Simulation summary

| Crystal | Space group | Method | V/N [Å³/atom] |
|---|---|---|---|
| Tl$_{2}$VIBr$_{5}$ | Imm2, orthorhombic | r²SCAN+U+rVV10 | 30.6 |